Al₂AuAgO₄ [P6̄m2, hexagonal], holes by r2SCAN + spin-orbit coupling (remark: The undoped crystal's own electrons and holes change the coefficient by 10 μV/K or more up to 10¹⁸ per cm³ at 600 K and up to 10¹⁹ at 900 K, and the second set's often at heavier doping and lower temperature too. Those values hang on the gap, and on giving electrons and holes the same relaxation time. r2SCAN usually makes a gap too narrow. HSE06 gives these bands a gap of 1.36 eV) -> absolute Seebeck coefficient S(T = 900 K) at doping level N = 1e+18 cm⁻³ 19 μV/K
4H-SiC, holes by r2SCAN + spin-orbit coupling -> absolute Seebeck coefficient S(T = 900 K) at doping level N = 1e+18 cm⁻³ 745 μV/K
zircon-type CeSiO₄, electrons as charge carriers by HSE06 + spin-orbit coupling (remark: The electrons are so heavy that they may hop rather than move in bands, which the calculation assumes) -> absolute Seebeck coefficient S(T = 900 K) at doping level N = 1e+18 cm⁻³ -919 μV/K, absolute Seebeck coefficient S(T = 900 K) at doping level N = 1e+19 cm⁻³ -720 μV/K, absolute Seebeck coefficient S(T = 900 K) at doping level N = 1e+20 cm⁻³ -522 μV/K, absolute Seebeck coefficient S(T = 900 K) at doping level N = 1e+21 cm⁻³ -323 μV/K
Nb₂Ba₆O₁₁ [P1, triclinic], electrons as charge carriers by r2SCAN + spin-orbit coupling -> absolute Seebeck coefficient S(T = 900 K) at doping level N = 1e+18 cm⁻³ -743 μV/K, absolute Seebeck coefficient S(T = 900 K) at doping level N = 1e+19 cm⁻³ -545 μV/K, absolute Seebeck coefficient S(T = 900 K) at doping level N = 1e+20 cm⁻³ -347 μV/K, absolute Seebeck coefficient S(T = 900 K) at doping level N = 1e+21 cm⁻³ -150 μV/K
AgAuIn2O4 [P-6m2], electrons by r2SCAN + spin-orbit coupling (remark: The undoped crystal's own electrons and holes change the coefficient by 10 μV/K or more up to 10²⁰ per cm³ at 300 K, up to 10²⁰ at 600 K and up to 10²⁰ at 900 K, and the second set's often at heavier doping and lower temperature too. Those values, of which some even have their sign reversed, hang on the overlap, and on giving electrons and holes the same relaxation time. r2SCAN can close a real gap. HSE06 gives these bands a gap of 0.59 eV) -> absolute Seebeck coefficient S(T = 900 K) at doping level N = 1e+20 cm⁻³ -9 μV/K
Sc₂Ba₃O₅F₂ [I4/mmm, tetragonal], electrons as charge carriers by HSE06 + spin-orbit coupling -> absolute Seebeck coefficient S(T = 900 K) at doping level N = 1e+18 cm⁻³ -673 μV/K, absolute Seebeck coefficient S(T = 900 K) at doping level N = 1e+19 cm⁻³ -476 μV/K, absolute Seebeck coefficient S(T = 900 K) at doping level N = 1e+20 cm⁻³ -288 μV/K, absolute Seebeck coefficient S(T = 900 K) at doping level N = 1e+21 cm⁻³ -146 μV/K
LaTe₃ [Cmcm, orthorhombic], holes by HSE06 + spin-orbit coupling -> absolute Seebeck coefficient S(T = 900 K) at doping level N = 1e+18 cm⁻³ -1 μV/K, absolute Seebeck coefficient S(T = 900 K) at doping level N = 1e+19 cm⁻³ -1 μV/K, absolute Seebeck coefficient S(T = 900 K) at doping level N = 1e+20 cm⁻³ -1 μV/K, absolute Seebeck coefficient S(T = 900 K) at doping level N = 1e+21 cm⁻³ -1 μV/K
Sr₅P₃F [P6₃/mcm, hexagonal], electrons as charge carriers by HSE06 + spin-orbit coupling -> absolute Seebeck coefficient S(T = 900 K) at doping level N = 1e+18 cm⁻³ -712 μV/K, absolute Seebeck coefficient S(T = 900 K) at doping level N = 1e+19 cm⁻³ -514 μV/K, absolute Seebeck coefficient S(T = 900 K) at doping level N = 1e+20 cm⁻³ -316 μV/K, absolute Seebeck coefficient S(T = 900 K) at doping level N = 1e+21 cm⁻³ -129 μV/K
Pt₂PdZnO₆ [Cmmm, orthorhombic], electrons as charge carriers by HSE06 + spin-orbit coupling -> absolute Seebeck coefficient S(T = 900 K) at doping level N = 1e+18 cm⁻³ -805 μV/K, absolute Seebeck coefficient S(T = 900 K) at doping level N = 1e+19 cm⁻³ -607 μV/K, absolute Seebeck coefficient S(T = 900 K) at doping level N = 1e+20 cm⁻³ -409 μV/K, absolute Seebeck coefficient S(T = 900 K) at doping level N = 1e+21 cm⁻³ -217 μV/K
TaScBa₂S₆ [P2₁/c, monoclinic], holes by r2SCAN + spin-orbit coupling (remark: The undoped crystal's own electrons and holes change the coefficient by 10 μV/K or more up to 10¹⁹ per cm³ at 900 K, and the second set's often at heavier doping and lower temperature too. Those values, of which some even have their sign reversed, hang on the gap, and on giving electrons and holes the same relaxation time. r2SCAN usually makes a gap too narrow. HSE06 gives these bands a gap of 1.47 eV) -> absolute Seebeck coefficient S(T = 900 K) at doping level N = 1e+18 cm⁻³ -7 μV/K
ScOCl [Pmmn, orthorhombic], electrons as charge carriers by HSE06 + spin-orbit coupling -> absolute Seebeck coefficient S(T = 900 K) at doping level N = 1e+18 cm⁻³ -827 μV/K, absolute Seebeck coefficient S(T = 900 K) at doping level N = 1e+19 cm⁻³ -628 μV/K, absolute Seebeck coefficient S(T = 900 K) at doping level N = 1e+20 cm⁻³ -430 μV/K, absolute Seebeck coefficient S(T = 900 K) at doping level N = 1e+21 cm⁻³ -235 μV/K
tsumoite (BiTe), electrons as charge carriers by r2SCAN + spin-orbit coupling (remark: The undoped crystal's own electrons and holes change the coefficient by 10 μV/K or more up to 10²⁰ per cm³ at 300 K, up to 10²⁰ at 600 K and up to 10²⁰ at 900 K, and the second set's often at heavier doping and lower temperature too. Those values, of which some even have their sign reversed, hang on the overlap, and on giving electrons and holes the same relaxation time. r2SCAN can close a real gap. HSE06 gives these bands no gap) -> absolute Seebeck coefficient S(T = 900 K) at doping level N = 1e+18 cm⁻³ -40 μV/K, absolute Seebeck coefficient S(T = 900 K) at doping level N = 1e+19 cm⁻³ -43 μV/K, absolute Seebeck coefficient S(T = 900 K) at doping level N = 1e+20 cm⁻³ -75 μV/K
Ruddlesden-Popper Zr₂Ba₃S₇ [I4/mmm, tetragonal], holes by HSE06 + spin-orbit coupling -> absolute Seebeck coefficient S(T = 900 K) at doping level N = 1e+18 cm⁻³ 715 μV/K, absolute Seebeck coefficient S(T = 900 K) at doping level N = 1e+19 cm⁻³ 566 μV/K, absolute Seebeck coefficient S(T = 900 K) at doping level N = 1e+20 cm⁻³ 371 μV/K
orthorhombic BiB₃O₆, electrons as charge carriers by HSE06 + spin-orbit coupling -> absolute Seebeck coefficient S(T = 900 K) at doping level N = 1e+18 cm⁻³ -722 μV/K, absolute Seebeck coefficient S(T = 900 K) at doping level N = 1e+19 cm⁻³ -524 μV/K, absolute Seebeck coefficient S(T = 900 K) at doping level N = 1e+20 cm⁻³ -327 μV/K, absolute Seebeck coefficient S(T = 900 K) at doping level N = 1e+21 cm⁻³ -143 μV/K
As₈Te₉ [R3̄m, rhombohedral], electrons as charge carriers by r2SCAN + spin-orbit coupling (remark: The undoped crystal's own electrons and holes change the coefficient by 10 μV/K or more up to 10¹⁹ per cm³ at 300 K, up to 10²⁰ at 600 K and up to 10²⁰ at 900 K, and the second set's often at heavier doping and lower temperature too. Those values hang on the overlap, and on giving electrons and holes the same relaxation time. r2SCAN can close a real gap. HSE06 gives these bands no gap) -> absolute Seebeck coefficient S(T = 900 K) at doping level N = 1e+18 cm⁻³ -36 μV/K, absolute Seebeck coefficient S(T = 900 K) at doping level N = 1e+19 cm⁻³ -41 μV/K
CdSb₂O₆ [P3̄1m, trigonal], holes by HSE06 + spin-orbit coupling -> absolute Seebeck coefficient S(T = 900 K) at doping level N = 1e+18 cm⁻³ 908 μV/K, absolute Seebeck coefficient S(T = 900 K) at doping level N = 1e+19 cm⁻³ 709 μV/K, absolute Seebeck coefficient S(T = 900 K) at doping level N = 1e+20 cm⁻³ 511 μV/K, absolute Seebeck coefficient S(T = 900 K) at doping level N = 1e+21 cm⁻³ 312 μV/K
In₄IrCa [Pmma, orthorhombic], electrons as charge carriers by HSE06 + spin-orbit coupling -> absolute Seebeck coefficient S(T = 900 K) at doping level N = 1e+18 cm⁻³ 4 μV/K, absolute Seebeck coefficient S(T = 900 K) at doping level N = 1e+19 cm⁻³ 4 μV/K, absolute Seebeck coefficient S(T = 900 K) at doping level N = 1e+20 cm⁻³ 4 μV/K, absolute Seebeck coefficient S(T = 900 K) at doping level N = 1e+21 cm⁻³ 8 μV/K
InTe₂Se [P2₁/m, monoclinic], holes by r2SCAN + spin-orbit coupling (remark: The undoped crystal's own electrons and holes change the coefficient by 10 μV/K or more up to 10²¹ per cm³ at 300 K, up to 10²¹ at 600 K and up to 10²¹ at 900 K, and the second set's often at heavier doping and lower temperature too. Those values, of which some even have their sign reversed, hang on the overlap, and on giving electrons and holes the same relaxation time. r2SCAN can close a real gap) -> absolute Seebeck coefficient S(T = 900 K) at doping level N = 1e+18 cm⁻³ -1 μV/K, absolute Seebeck coefficient S(T = 900 K) at doping level N = 1e+19 cm⁻³ -1 μV/K
ZnC₄O₄·2H₂O [C2/c, monoclinic], holes by HSE06 + spin-orbit coupling (remark: The holes are so heavy that they may hop rather than move in bands, which the calculation assumes) -> absolute Seebeck coefficient S(T = 900 K) at doping level N = 1e+18 cm⁻³ 836 μV/K, absolute Seebeck coefficient S(T = 900 K) at doping level N = 1e+19 cm⁻³ 638 μV/K, absolute Seebeck coefficient S(T = 900 K) at doping level N = 1e+20 cm⁻³ 440 μV/K, absolute Seebeck coefficient S(T = 900 K) at doping level N = 1e+21 cm⁻³ 242 μV/K
RhScSi₂ [Pnma, orthorhombic], holes by r2SCAN + spin-orbit coupling (remark: The undoped crystal's own electrons and holes change the coefficient by 10 μV/K or more up to 10²¹ per cm³ at 300 K, up to 10²¹ at 600 K and up to 10²¹ at 900 K, and the second set's often at heavier doping and lower temperature too. Those values hang on the overlap, and on giving electrons and holes the same relaxation time. HSE06 gives these bands no gap) -> absolute Seebeck coefficient S(T = 900 K) at doping level N = 1e+21 cm⁻³ 9 μV/K
Cs2CdFe(CN)6 [Fm-3m], electrons by HSE06 + spin-orbit coupling -> absolute Seebeck coefficient S(T = 900 K) at doping level N = 1e+18 cm⁻³ -593 μV/K, absolute Seebeck coefficient S(T = 900 K) at doping level N = 1e+19 cm⁻³ -396 μV/K, absolute Seebeck coefficient S(T = 900 K) at doping level N = 1e+20 cm⁻³ -217 μV/K, absolute Seebeck coefficient S(T = 900 K) at doping level N = 1e+21 cm⁻³ -139 μV/K
BaNb2O3(PO4)2 [R-3c], holes by HSE06 + spin-orbit coupling (remark: The holes are so heavy that they may hop rather than move in bands, which the calculation assumes) -> absolute Seebeck coefficient S(T = 900 K) at doping level N = 1e+18 cm⁻³ 847 μV/K, absolute Seebeck coefficient S(T = 900 K) at doping level N = 1e+19 cm⁻³ 648 μV/K, absolute Seebeck coefficient S(T = 900 K) at doping level N = 1e+20 cm⁻³ 450 μV/K, absolute Seebeck coefficient S(T = 900 K) at doping level N = 1e+21 cm⁻³ 254 μV/K
melilite-type ZnBa₂Ge₂O₇, holes by HSE06 + spin-orbit coupling (remark: The holes are so heavy that they may hop rather than move in bands, which the calculation assumes) -> absolute Seebeck coefficient S(T = 900 K) at doping level N = 1e+18 cm⁻³ 830 μV/K, absolute Seebeck coefficient S(T = 900 K) at doping level N = 1e+19 cm⁻³ 632 μV/K, absolute Seebeck coefficient S(T = 900 K) at doping level N = 1e+20 cm⁻³ 434 μV/K, absolute Seebeck coefficient S(T = 900 K) at doping level N = 1e+21 cm⁻³ 238 μV/K
8H-ZnS [P63mc], electrons by HSE06 + spin-orbit coupling -> absolute Seebeck coefficient S(T = 900 K) at doping level N = 1e+18 cm⁻³ -433 μV/K, absolute Seebeck coefficient S(T = 900 K) at doping level N = 1e+19 cm⁻³ -241 μV/K, absolute Seebeck coefficient S(T = 900 K) at doping level N = 1e+20 cm⁻³ -87 μV/K
Al₁₄Ca₁₂O₃₃ [I4̄, tetragonal], holes by HSE06 + spin-orbit coupling (remark: The holes are so heavy that they may hop rather than move in bands, which the calculation assumes) -> absolute Seebeck coefficient S(T = 900 K) at doping level N = 1e+21 cm⁻³ 113 μV/K
Sb₂Te₅ [C2/m, monoclinic], electrons as charge carriers by HSE06 + spin-orbit coupling -> absolute Seebeck coefficient S(T = 900 K) at doping level N = 1e+21 cm⁻³ -92 μV/K
Ni₃Ca₂O₈ [C2/m, monoclinic], electrons as charge carriers by HSE06 + spin-orbit coupling -> absolute Seebeck coefficient S(T = 900 K) at doping level N = 1e+18 cm⁻³ -794 μV/K, absolute Seebeck coefficient S(T = 900 K) at doping level N = 1e+19 cm⁻³ -595 μV/K, absolute Seebeck coefficient S(T = 900 K) at doping level N = 1e+20 cm⁻³ -397 μV/K, absolute Seebeck coefficient S(T = 900 K) at doping level N = 1e+21 cm⁻³ -200 μV/K
TiFeCoGa [F-43m], electrons by HSE06 + spin-orbit coupling -> absolute Seebeck coefficient S(T = 900 K) at doping level N = 1e+18 cm⁻³ -173 μV/K
CuGeIrS₄ [Imma, orthorhombic], holes by HSE06 + spin-orbit coupling -> absolute Seebeck coefficient S(T = 900 K) at doping level N = 1e+18 cm⁻³ 748 μV/K, absolute Seebeck coefficient S(T = 900 K) at doping level N = 1e+19 cm⁻³ 554 μV/K, absolute Seebeck coefficient S(T = 900 K) at doping level N = 1e+20 cm⁻³ 357 μV/K, absolute Seebeck coefficient S(T = 900 K) at doping level N = 1e+21 cm⁻³ 176 μV/K
NbBaO₃ [P6₃/mmc, hexagonal], electrons as charge carriers by r2SCAN + spin-orbit coupling (remark: The undoped crystal's own electrons and holes change the coefficient by 10 μV/K or more up to 10¹⁹ per cm³ at 300 K, up to 10²⁰ at 600 K and up to 10²¹ at 900 K, and the second set's often at heavier doping and lower temperature too. Those values, of which some even have their sign reversed, hang on the gap, and on giving electrons and holes the same relaxation time. r2SCAN usually makes a gap too narrow. HSE06 gives these bands a gap of 0.84 eV) -> absolute Seebeck coefficient S(T = 900 K) at doping level N = 1e+18 cm⁻³ 32 μV/K, absolute Seebeck coefficient S(T = 900 K) at doping level N = 1e+19 cm⁻³ 27 μV/K, absolute Seebeck coefficient S(T = 900 K) at doping level N = 1e+20 cm⁻³ -30 μV/K
Y3Rh9Sn3Si2 [P-62m], holes by HSE06 + spin-orbit coupling -> absolute Seebeck coefficient S(T = 900 K) at doping level N = 1e+20 cm⁻³ -9 μV/K
Cd₂SrP₂ [P3̄m1, trigonal], electrons as charge carriers by HSE06 + spin-orbit coupling -> absolute Seebeck coefficient S(T = 900 K) at doping level N = 1e+18 cm⁻³ -504 μV/K, absolute Seebeck coefficient S(T = 900 K) at doping level N = 1e+19 cm⁻³ -322 μV/K, absolute Seebeck coefficient S(T = 900 K) at doping level N = 1e+20 cm⁻³ -194 μV/K